Relaxed structures from a DFT study of an ordered monolayer of the amine C10H6F17N (R-NH2 → RNH2*, R = 1H,1H,2H,2H-perfluorodecyl) on bare rutile TiO2(110)

They can include metastable forms, forms that only their symmetry keeps from distorting, and reference structures, such as a clean host or a free molecule. Many lattices were held, and may come from another functional. Learned potentials proposed many of the starting structures, and made any amorphous part.

A slab (10 C, 17 F, 10 H, 1 N, 26 O and 12 Ti atoms), relaxed in rev-vdW-DF2 with the first 18 atoms held:
76
Lattice="-6.2106 3.4867 0 -4.7614 -3.4867 0 0 0 42" pbc="T T F"
H -10.278 0.504 1
H -7.898 2.247 1
H -7.152 -0.232 1.433
H -4.771 1.511 1.433
O -8.488 1.582 1.391
O -6.107 3.325 1.391
O -6.676 -0.872 2.001
O -4.296 0.872 2.001
Ti -2.381 -1.743 3.27
O -4.321 -1.591 3.27
O -9.032 -0.152 3.27
Ti -5.486 0 3.27
Ti 0 0 3.27
O -1.94 0.152 3.27
O -6.651 1.591 3.27
Ti -3.105 1.743 3.27
O -6.676 -0.872 4.538
O -4.296 0.872 4.538
O -8.561 1.72 5.322
O -6.181 3.465 5.313
O -2.328 0.692 6.546
Ti -9.76 0.838 6.5
Ti -7.348 2.601 6.509
O -4.709 -1.052 6.55
O -8.605 -0.723 6.598
O -6.226 1.017 6.598
Ti -6.65 -0.9 6.681
Ti -4.264 0.84 6.689
O -2.377 -1.727 7.85
O -10.962 -0.002 7.898
O -6.634 -0.933 8.564
O -4.247 0.817 8.565
Ti -8.547 1.721 9.635
Ti -10.928 0.011 9.81
O -8.994 -0.135 9.934
O -6.665 1.569 9.933
O -4.248 -1.632 10.025
Ti -5.48 -0.025 10.004
Ti -3.075 1.703 10.035
O -1.906 0.073 10.063
O -6.651 -0.898 11.138
O -4.323 0.891 11.137
H -5.819 2.205 12.061
N -6.035 3.214 12.064
H -3.812 -0.995 12.404
H -0.769 -0.169 12.453
H -8.819 0.28 12.514
C -9.817 0.367 12.974
C -3.962 -1.658 13.27
H -5.023 -1.565 13.557
F -2.806 1.076 13.709
H -9.785 -0.197 13.922
F -7.976 2.159 14.14
C -3.123 -1.16 14.424
C -3.32 0.354 14.758
F -4.666 0.602 14.83
F -7.301 -0.346 15.395
F -3.378 -1.897 15.558
F -1.278 0.709 15.904
C -2.628 0.857 16.075
C -7.686 -1.133 16.444
F -9.031 -1 16.631
F -3.033 0.089 17.123
F -6.911 1.665 17.129
F -5.606 -0.733 17.533
C -6.951 -0.636 17.743
C -7.278 0.842 18.154
F -8.622 0.955 18.362
F -7.303 -1.446 18.782
F -5.051 -3.313 18.884
F -5.203 1.225 19.292
C -6.554 1.325 19.458
C -6.862 2.804 19.864
F -1.964 -0.517 20.135
F -6.932 0.535 20.505
F -6.149 3.097 20.976

A slab (10 C, 17 F, 10 H, 1 N, 26 O and 12 Ti atoms), relaxed in rev-vdW-DF2 with the first 18 atoms held:
76
Lattice="4.7614 3.4867 0 -3.8299 5.23 0 0 0 42" pbc="T T F"
H -3.136 5.734 1
H -0.756 7.477 1
H -0.01 4.998 1.433
H 2.371 6.741 1.433
O -1.346 6.812 1.391
O 1.035 8.555 1.391
O -1.915 2.615 2.001
O 0.466 4.358 2.001
Ti 0 0 3.27
Ti 2.381 1.743 3.27
O 0.441 1.895 3.27
Ti -0.725 3.487 3.27
O 2.821 3.639 3.27
O -1.89 5.078 3.27
Ti 1.656 5.23 3.27
O 0.491 6.821 3.27
O -1.915 2.615 4.538
O 0.466 4.358 4.538
O -3.799 5.208 5.322
O -1.418 6.952 5.312
O 0.054 2.438 6.544
O 2.432 4.179 6.546
Ti -2.59 6.092 6.508
Ti -0.239 7.814 6.501
O -1.465 4.505 6.596
O 0.918 6.251 6.599
Ti -1.883 2.584 6.676
Ti 0.49 4.336 6.688
O 0.002 0.021 7.85
O -1.441 6.974 7.896
O -1.86 2.551 8.559
O 0.513 4.297 8.565
Ti -3.783 5.202 9.635
Ti -1.418 6.979 9.811
O -1.903 5.049 9.932
O 0.53 6.834 9.913
Ti -0.708 3.441 10.023
O 2.892 3.59 10.036
Ti 1.672 5.203 10.007
O 0.482 1.817 10.062
O 0.461 4.366 11.136
O 2.846 6.089 11.133
H -0.936 5.678 12.031
N -1.227 6.669 12.058
H 3.176 4.245 12.421
H 1.666 1.465 12.477
H 0.714 7.366 12.457
C -0.272 7.368 12.95
C 3.102 3.563 13.282
H 2.048 3.571 13.606
F -0.333 2.918 13.933
H -0.159 6.791 13.885
F 0.53 0.525 14.092
C 3.937 4.111 14.411
F 2.36 5.904 14.565
C -1.081 2.128 14.774
F 3.754 3.359 15.554
F -1.485 4.708 15.729
F 0.651 4.439 16.247
C -0.724 2.491 16.255
C -0.62 4.035 16.541
F 0.482 1.926 16.563
F 3.074 5.447 17.061
F -0.525 6.686 17.427
C -0.956 4.412 18.03
F -2.314 4.418 18.162
C -0.392 5.81 18.467
F 0.931 5.655 18.757
F -0.429 3.467 18.861
F 1.455 1.543 19.383
F 3.546 3.421 19.357
C -1.102 6.422 19.718
C -0.417 7.699 20.308
F -1.142 5.477 20.705
F 0.798 7.413 20.822
F 2.631 2.954 21.299

A slab (20 C, 34 F, 22 H, 2 N, 65 O and 30 Ti atoms), relaxed in rev-vdW-DF2 with the first 45 atoms held:
173
Lattice="11.9034 8.7167 0 -3.8299 5.23 0 0 0 42" pbc="T T F"
H -3.136 5.734 1
H -0.756 7.477 1
H 1.625 9.221 1
H 4.006 10.964 1
H 6.386 12.707 1
H -0.01 4.998 1.433
H 2.371 6.741 1.433
O -1.346 6.812 1.391
H 4.751 8.485 1.433
O 1.035 8.555 1.391
H 7.132 10.228 1.433
O 3.415 10.299 1.391
O 5.796 12.042 1.391
H 9.513 11.971 1.433
O 8.177 13.785 1.391
O -1.915 2.615 2.001
O 0.466 4.358 2.001
O 2.846 6.102 2.001
O 5.227 7.845 2.001
O 7.608 9.588 2.001
Ti 0 0 3.27
Ti 2.381 1.743 3.27
O 0.441 1.895 3.27
Ti -0.725 3.487 3.27
Ti 4.761 3.487 3.27
O 2.821 3.639 3.27
O -1.89 5.078 3.27
Ti 1.656 5.23 3.27
Ti 7.142 5.23 3.27
O 5.202 5.382 3.27
O 0.491 6.821 3.27
Ti 4.037 6.973 3.27
Ti 9.523 6.973 3.27
O 7.583 7.125 3.27
O 2.871 8.565 3.27
Ti 6.417 8.717 3.27
O 9.964 8.869 3.27
O 5.252 10.308 3.27
Ti 8.798 10.46 3.27
O 7.633 12.052 3.27
O -1.915 2.615 4.538
O 0.466 4.358 4.538
O 2.846 6.102 4.538
O 5.227 7.845 4.538
O 7.608 9.588 4.538
O -3.811 5.211 5.326
O -1.43 6.959 5.324
O 0.956 8.709 5.321
O 3.313 10.432 5.311
O 5.739 12.206 5.312
Ti 4.521 11.329 6.41
Ti -2.632 6.086 6.499
O 7.19 7.668 6.55
Ti -0.227 7.851 6.503
Ti 2.108 9.566 6.548
O 0.05 2.44 6.566
O 2.43 4.184 6.567
O -1.468 4.511 6.592
O 4.811 5.927 6.58
O 0.909 6.253 6.58
O 3.294 8 6.588
O 9.571 9.412 6.57
O 5.677 9.747 6.571
O 8.054 11.484 6.601
Ti 6.93 13.088 6.556
Ti -1.899 2.603 6.697
Ti 0.481 4.348 6.692
Ti 2.856 6.097 6.697
Ti 5.24 7.843 6.689
Ti 7.621 9.575 6.695
O 3.351 10.466 7.849
O -3.819 5.232 7.909
O -1.435 6.974 7.862
O 0.942 8.701 7.9
O 5.683 12.195 7.859
O -1.88 2.581 8.573
O 0.493 4.334 8.572
O 2.847 6.086 8.568
O 5.253 7.843 8.564
O 7.629 9.548 8.572
Ti -1.419 6.962 9.647
Ti 3.337 10.465 9.637
Ti 5.711 12.183 9.651
Ti -3.81 5.235 9.826
Ti 0.979 8.701 9.827
O 5.263 5.364 9.937
O 7.604 12.035 9.945
O 0.501 1.859 10.029
Ti -0.723 3.473 10.028
O 2.846 3.575 10.022
O -1.874 5.104 9.972
Ti 1.671 5.198 10.045
O 0.473 6.823 10.014
Ti 4.057 6.957 10.009
O 7.622 7.072 10.029
O 2.894 8.598 9.972
O 9.984 8.8 10.033
O 5.244 10.331 10.011
Ti 8.803 10.43 10.032
Ti 6.431 8.699 10.056
O 0.466 4.343 11.147
O 2.889 6.068 11.141
O 5.224 7.823 11.141
O 7.616 9.588 11.149
O 9.982 11.334 11.15
N 4.765 3.614 12.079
H 3.772 10.126 12.145
H 8.216 12.652 12.12
N 8.119 13.676 12.099
H 4.155 4.429 12.252
H 0.932 2.405 12.404
H 6.056 5.796 12.388
H 0.391 8.024 12.369
H 11.004 8.666 12.44
H -1.778 5.365 12.562
H 2.791 8.062 12.698
C 6.717 5.013 12.799
C -2.768 5.521 13.019
C 2.138 8.907 12.957
F 8.892 7.007 13.209
C 0.804 1.773 13.298
F 6.813 7.762 13.521
H -0.23 1.932 13.647
F 2.137 4.482 13.61
H -2.781 4.964 13.971
F -0.769 7.236 14
H 1.818 8.781 14.004
C 7.246 5.525 14.127
C 7.796 6.987 14.054
F 8.313 9.756 14.278
C 1.742 2.262 14.374
F 4.406 9.923 14.609
C 1.628 3.787 14.678
F 0.299 4.09 14.796
F 10.217 8.913 15.031
F 6.232 5.543 15.067
F 3.435 6.279 15.209
C 8.876 9.058 15.301
C 8.226 7.624 15.415
F -2.193 3.026 15.497
F 1.537 1.583 15.557
F 1.279 6.383 15.725
F 3.64 3.759 15.951
C 2.373 4.274 15.966
F 9.125 6.806 16.033
C 2.478 5.836 16.08
F 7.113 7.735 16.197
C 8.711 9.888 16.625
F 2.491 8.556 16.731
F 7.42 10.324 16.691
C 9.651 11.138 16.726
F -1 2.007 17.067
F 1.718 3.801 17.066
F 4.584 7.909 17.093
F -0.978 4.998 17.217
F 8.164 12.942 17.198
C 2.846 6.335 17.523
C 3.305 7.834 17.557
F 8.973 9.074 17.689
C 9.155 12.2 17.771
F 3.856 5.556 18.011
F 3.626 10.688 18.115
C -1.643 4.471 18.268
F 1.749 6.197 18.325
F 8.654 11.558 18.866
F -2.234 5.473 18.958
C 3.247 8.485 18.978
F 5.354 9.653 19.004
F -0.766 3.848 19.081
C 4.02 9.84 19.092
F 1.946 8.729 19.302
F 3.781 7.621 19.891
F 3.743 10.4 20.291

A slab (20 C, 34 F, 22 H, 2 N, 65 O and 30 Ti atoms), relaxed in rev-vdW-DF2 with the first 45 atoms held:
173
Lattice="-13.3526 -1.7434 0 1.4492 -6.9734 0 0 0 42" pbc="T T F"
H -11.21 -8.213 1
H -8.829 -6.47 1
H -6.449 -4.726 1
H -4.068 -2.983 1
H -1.687 -1.239 1
H -5.703 -7.205 1.433
O -9.419 -7.135 1.391
H -3.322 -5.462 1.433
O -7.039 -5.392 1.391
H -11.913 -3.719 1.433
H -0.941 -3.719 1.433
O -4.658 -3.648 1.391
H -9.533 -1.975 1.433
O -13.249 -1.905 1.391
O -2.277 -1.905 1.391
O -2.846 -6.102 2.001
O -11.438 -4.358 2.001
O -0.466 -4.358 2.001
O -9.057 -2.615 2.001
O -6.676 -0.872 2.001
O -7.583 -7.125 3.27
Ti -9.523 -6.973 3.27
Ti -4.037 -6.973 3.27
O -11.463 -6.822 3.27
O -0.491 -6.821 3.27
O -5.202 -5.382 3.27
Ti -7.142 -5.23 3.27
Ti -1.656 -5.23 3.27
O -9.082 -5.078 3.27
O -2.821 -3.639 3.27
Ti -10.247 -3.487 3.27
Ti -4.761 -3.487 3.27
Ti 0.725 -3.487 3.27
O -6.701 -3.335 3.27
O -11.413 -1.895 3.27
O -0.441 -1.895 3.27
Ti -7.867 -1.743 3.27
Ti -2.381 -1.743 3.27
O -4.321 -1.591 3.27
Ti 0 0 3.27
O -2.846 -6.102 4.538
O -11.438 -4.358 4.538
O -0.466 -4.358 4.538
O -9.057 -2.615 4.538
O -6.676 -0.872 4.538
O -9.497 -6.993 5.323
O -7.109 -5.246 5.323
O -4.756 -3.519 5.313
O -13.331 -1.765 5.326
O -2.33 -1.746 5.314
Ti -3.544 -2.626 6.411
Ti -10.698 -7.866 6.496
Ti -8.29 -6.107 6.506
Ti -5.952 -4.397 6.547
O -4.709 -1.05 6.546
O -7.16 -7.698 6.594
O -11.854 -6.28 6.563
O -0.879 -6.279 6.568
O -4.777 -5.951 6.604
O -9.472 -4.537 6.555
O -2.4 -4.208 6.581
O -7.089 -2.796 6.569
O -10.989 -2.465 6.595
O -0.018 -2.465 6.604
Ti -1.137 -0.862 6.558
Ti -2.825 -6.12 6.7
Ti -11.414 -4.381 6.694
Ti -0.451 -4.372 6.696
Ti -9.04 -2.633 6.695
Ti -6.652 -0.897 6.695
O -9.513 -6.968 7.857
O -7.137 -5.238 7.904
O -4.727 -3.475 7.853
O -13.338 -1.746 7.913
O -2.391 -1.75 7.861
O -2.804 -6.146 8.573
O -11.393 -4.4 8.571
O -0.443 -4.396 8.574
O -9.029 -2.663 8.573
O -6.638 -0.916 8.568
Ti -9.481 -6.995 9.642
Ti -4.708 -3.518 9.639
Ti -2.36 -1.755 9.653
Ti -11.87 -8.702 9.829
Ti -7.094 -5.22 9.829
O -5.169 -5.365 9.935
O -7.598 -7.144 9.962
Ti -3.999 -7.023 10.038
O -11.395 -6.86 10.021
O -0.466 -6.895 10.04
O -2.816 -3.623 10.004
Ti -10.222 -3.525 10.044
Ti 0.722 -3.502 10.018
O -6.623 -3.371 10.001
O -11.386 -1.873 9.98
O -0.471 -1.916 9.955
Ti -7.855 -1.762 10.027
O -4.275 -1.661 10.049
Ti -1.642 -5.254 10.063
O -9.05 -5.156 10.065
O -5.237 -7.837 11.145
O -2.853 -6.104 11.146
O -11.465 -4.339 11.146
O -9.021 -2.653 11.148
O -0.422 -4.398 11.153
N -7.018 -5.395 12.086
H 0.129 -1.268 12.127
N 0.046 -0.243 12.106
H -7.14 -6.41 12.188
H -5.775 -2.912 12.24
H 0.551 -6.977 12.435
H -10.91 -6.303 12.404
H -7.881 -4.958 12.432
H -4.944 -5.34 12.465
H -11.297 -1.622 12.588
C -5.873 -5 12.946
C -10.839 -8.414 13.035
C -5.856 -3.488 13.177
F -3.936 -1.033 13.19
C -11.06 -6.921 13.303
F -9.728 -4.275 13.535
F -3.505 -3.554 13.543
H -12.091 -6.731 13.647
H -6.79 -3.153 13.656
H -5.948 -5.515 13.919
F -8.8 -6.771 14.031
H -12.323 -1.992 13.99
C -4.701 -3.105 14.073
C -4.555 -1.565 14.291
C -10.111 -6.457 14.385
F -5.805 -1.014 14.397
C -10.158 -4.921 14.667
F -0.678 -6.528 14.797
F -11.465 -4.576 14.891
F -2.789 -5.855 15.001
F -8.778 -2.266 14.962
F -4.839 -3.698 15.32
F -10.362 -7.112 15.569
C -1.821 -6.629 15.557
F -7.994 -4.827 15.648
F -2.623 -1.939 15.637
C -3.737 -1.155 15.558
C -9.284 -4.421 15.873
F -0.989 -4.019 15.882
C -9.279 -2.863 16.087
F -10.571 -2.465 16.265
F -6.285 -7.262 16.406
F -4.511 -1.368 16.662
F 0.651 -5.075 16.93
C -1.514 -6.08 16.994
F -9.744 -4.998 17.016
C -0.673 -4.749 16.991
F -7.155 -2.847 17.174
C -8.43 -2.382 17.322
F 0.223 -1.969 17.306
C -6.912 -7.796 17.497
F -8.185 -7.307 17.561
F -2.704 -5.851 17.62
F -0.82 -7.024 17.694
F -5.437 -5.194 17.879
F -2.153 -3.303 18.182
C -0.913 -3.861 18.257
C 0.114 -2.695 18.444
F -8.977 -2.913 18.453
C -6.148 -7.319 18.781
F -12.022 -4.913 18.781
F -6.328 -0.841 18.762
C -6.044 -5.764 18.939
F -7.273 -5.219 19.089
F -0.843 -4.656 19.367
F -0.322 -1.887 19.435
F -6.791 -7.786 19.89
F -5.317 -5.5 20.048
